DFT results

interstitial H in non-crystalline In-Nb oxide of metal ratio In:Nb = 5:1 by HISS (remark: a learned potential made the glass; not checked against measurements; some of its traps are shallow in r2SCAN, and may ionise in a larger cell) => site-to-site standard deviation of the energy difference between the OH configuration with two adjacent trapped electrons and the hydride configuration (q = -1) 0.45 eV
H interstitial in amorphous In-Ga-Sn-O (In:Ga:Sn = 1:1:1) by HISS (remark: a learned potential made the glass; not checked against measurements; some of its traps are shallow in r2SCAN, and may ionise in a larger cell) => site-to-site standard deviation of the energy difference between the OH configuration with two adjacent trapped electrons and the hydride configuration (q = -1) 0.31 eV
interstitial H in non-crystalline In-Y oxide of metal ratio In:Y = 5:1 by HISS (remark: a learned potential made the glass; not checked against measurements; some of its traps are shallow in r2SCAN, and may ionise in a larger cell) => site-to-site standard deviation of the energy difference between the OH configuration with two adjacent trapped electrons and the hydride configuration (q = -1) 0.37 eV